| formula | system | method | remark | shortest Mn-Ni distance from the solute [Å] | shortest Mn-Al distance from the solute [Å] | Bader charge of the Mn solute [e] | Hirshfeld magnetic moment of the Mn solute [μB] | Voronoi volume of the Mn solute [Å³] |
|---|---|---|---|---|---|---|---|---|
| substitutional Mn_Al at the coincidence boundary between NiAl (110) and two graphene sheets | most stable site, one solute atom per 1.04 nm², matched at 9:20 surface cells, rotated by 30°, graphene strained by 0.8% and -1.2% | r2SCAN+rVV10 | an idealized interface, with no sites tried inside the graphene | 2.42 | 2.85 | 0.60 | 3.54 | 11.7 |